First-principles data

Calculations on Br segregated at the Σ3 (111)[1-10] symmetric tilt grain boundary in fcc Cu (one solute atom per 0.66 nm²) with RPBE (remark: only its sign in r2SCAN was checked against measurements) yield a Rice-Wang change in the work of separation per solute atom (negative if embrittling) (solute left where the cleavage finds it) of -3.14 eV. Calculations on P-for-Si substitutional defect at the coincidence heterointerface between C54 TiSi₂(001) and two stacked graphene sheets (one solute atom per 0.59 nm², matched at 1:4 surface cells, rotated by 0.1°, graphene strained by -2.8% and -3.4%, with a the shortest axis and c the longest) with RPBE+D4 (remark: the same calculation in r2SCAN missed its lab check; an idealized interface, with no sites tried inside the graphene; the fracture surfaces are metastable) yield a Rice-Wang change in the work of separation per solute atom (negative if embrittling) (solute on the TiSi2 fracture surface) of 0.07 eV. With r2SCAN, we obtain for interstitial H at the (112)[1-10] symmetric tilt grain boundary in θ-CuAl₂ (one solute atom per 0.83 nm²) (remark: not checked against measurements; the fracture surfaces are metastable) a Rice-Wang change in the work of separation per solute atom (negative if embrittling) (solute at its most stable site on either fracture surface) of -0.83 eV, a change in the work of separation per area (solute at its most stable site on either fracture surface) of -0.16 J/m² and a free-surface segregation energy from an interstitial site in bulk CuAl2 (negative if bound) (solute at its most stable site on either fracture surface) of -0.95 eV. Calculations on interstitial C at the coincidence interface of Si-terminated CoSi2(111) with N-terminated wurtzite AlN(000-1) (one solute atom per 1.10 nm², matched at 9:13 surface cells, rotated by 13.9°, AlN strained by 0.7% and 0.7%) with r2SCAN (remark: this method missed its lab check; an idealized interface, with no sites tried inside the AlN; it's nearly two separate defects in one place; on the faces it's nearly two separate defects; the conductor would break within itself first; includes a transfer of charge that parted faces wouldn't have) yield a Rice-Wang change in the work of separation per solute atom (negative if embrittling) (solute on the AlN fracture surface) of -1.63 eV and a change in the work of separation per area (solute on the AlN fracture surface) of -0.24 J/m². Calculations on N impurity at the coincidence interface of (111)-oriented Cu and (110)-oriented Mo (one solute atom per 1.11 nm², matched at 10:8 surface cells, rotated by 5.3°, Mo strained by 0.3% and -1.7%) with r2SCAN (remark: this method missed its lab check; an idealized interface, with no sites tried inside the Mo; the conductor would break within itself first) yield a Rice-Wang change in the work of separation per solute atom (negative if embrittling) (solute on the Mo fracture surface) of -1.55 eV and a change in the work of separation per area (solute on the Mo fracture surface) of -0.22 J/m². With RPBE, we obtain for Mn impurity at the coincidence interface of (111)-oriented Rh and (0001)-oriented Ti (one solute atom per 1.00 nm², matched at 16:13 surface cells, rotated by 13.9°, Ti strained by 1.6% and 1.6%) (remark: the same calculation in r2SCAN missed its lab check; an idealized interface, with no sites tried inside the Ti; the conductor would break within itself first) a Rice-Wang change in the work of separation per solute atom (negative if embrittling) (solute on the Rh fracture surface) of -0.08 eV. With RPBE, we obtain for interstitial C at the coincidence interface of Si-terminated CoSi2(111) with bcc Ta(110) (one solute atom per 1.22 nm², matched at 5:8 surface cells, rotated by 24.7°, Ta strained by 0.5% and -1.5%) (remark: the same calculation in r2SCAN missed its lab check; an idealized interface, with no sites tried inside the Ta; it's nearly two separate defects in one place; on the faces it's nearly two separate defects; the conductor would break within itself first) a Rice-Wang change in the work of separation per solute atom (negative if embrittling) (solute on the CoSi2 fracture surface) of 1.78 eV. Calculations on Zn substituted at Cu sites of the θ-CuAl₂(001)/TiN(001) coincidence interface, Al-terminated on the θ-CuAl₂ side (one solute atom per 0.72 nm², matched at 1:4 surface cells, rotated by 0°, TiN strained by 0.3% and 0.3%) with r2SCAN (remark: this method missed its lab check; an idealized interface, with no sites tried inside the TiN) yield a Rice-Wang change in the work of separation per solute atom (negative if embrittling) (solute on the CuAl2 fracture surface) of -0.23 eV and a change in the work of separation per area (solute on the CuAl2 fracture surface) of -0.05 J/m². Calculations on interfacial Ge at coincident Mo(110)/TiN(001) (one solute atom per 0.84 nm², matched at 12:10 surface cells, rotated by 26.2°, TiN strained by -1.9% and -4.1%) with PBEsol (remark: the same calculation in r2SCAN missed its lab check; an idealized interface, with no sites tried inside the TiN; the fracture surfaces are metastable) yield a Rice-Wang change in the work of separation per solute atom (negative if embrittling) (solute on the TiN fracture surface) of 2.11 eV. With PBEsol, we obtain for B at the Cu/α-Al₂O₃ coincidence phase boundary, (111) plane of Cu against the Al-terminated (0001) plane of α-Al₂O₃ (one solute atom per 0.72 nm², matched at 13:4 surface cells, rotated by 13.9°, Al2O3 strained by -4.2% and -4.2%) (remark: the same calculation in r2SCAN missed its lab check; an idealized interface, with no sites tried inside the Al2O3; the cell's two interfaces act on each other across the thin layer; a lower, rearranged form isn't counted; the fracture surfaces are metastable) a Rice-Wang change in the work of separation per solute atom (negative if embrittling) (solute on the Cu fracture surface) of 1.46 eV. With RPBE, we obtain for Cu in place of Ir at the IrAl(110) / TaN(0001) (WC-type, Ta-terminated) coincidence interface (one solute atom per 1.14 nm², matched at 9:16 surface cells, rotated by 5.9°, TaN strained by -0.4% and -4.2%) (remark: the same calculation in r2SCAN missed its lab check; an idealized interface, with no sites tried inside the TaN; the conductor would break within itself first) a Rice-Wang change in the work of separation per solute atom (negative if embrittling) (solute on the TaN fracture surface) of 0.04 eV. With PBEsol, we obtain for Co at the coincidence interface of Ir(111) with β-Si3N4(0001) (one solute atom per 1.60 nm², matched at 25:3 surface cells, rotated by 30°, Si3N4 strained by 3.2% and 3.2%) (remark: the same calculation in r2SCAN missed its lab check; an idealized interface, with no sites tried inside the Si3N4; the fracture surfaces are metastable; includes a transfer of charge that parted faces wouldn't have) a Rice-Wang change in the work of separation per solute atom (negative if embrittling) (solute on the Si3N4 fracture surface) of 1.32 eV.